Compound & Space group & Functional & Result \\
\hline
TiTa$_2$W$_3$ & P4/mmm, tetragonal & PET-OMAD-S (machine-learned potential) & elastic stiffness coefficient c$_{44}$ 43.74 GPa; Poisson's ratio (Hill) 0.401; longitudinal acoustic velocity (polycrystalline average) 4.077 km s⁻¹; speed of sound (shear waves, polycrystal) 1.655 km s⁻¹; θ$_D$^el 220.4 K \\
Pd4Zn2GaSn & P4/mmm & PBEsol & lowest q = 0 optical phonon frequency ν$_{opt}$ (minus sign if imaginary) 82.75 cm-1; ab-plane electron-phonon resistivity at 300 K 17.64 micro-ohm cm; phonon-limited resistivity along the c axis at 300 K 15.11 micro-ohm cm; λ$_e$-ph 0.695; electron mean free path at 300 K 6.162 nm \\
LuTaO4 & I-4m2 & SCAN+rVV10 & theoretical smallest valence-to-conduction band gap at the same k-point 3.373 eV \\
In2AlSb3 & Cm & r²SCAN & formation energy per atom -0.24 eV per atom \\
LiNbO3-type ZnGeO$_3$ & - & PBEsol & highest Gamma-point phonon wavenumber of the calculated cell 713.7 cm-1 \\
AgCuIn & I4mm, tetragonal & PET-MAD-S 1.6 (machine-learned potential) & modulus of rigidity (Hill average) 23.44 GPa; VRH Young's modulus 64.71 GPa; elastic stiffness coefficient c$_{11}$ 95.09 GPa; elastic stiffness coefficient c$_{12}$ 86.12 GPa; elastic stiffness coefficient c$_{13}$ 84.80 GPa; elastic stiffness coefficient c$_{33}$ 112.5 GPa \\
LiZn$_2$GaSe$_4$ & I-42m, tetragonal & PBEsol & volume per atom 22.5 Å3/atom \\
IrRh$_3$ & I4/mmm, tetragonal & PBEsol & volume per atom 13.6 Å3/atom \\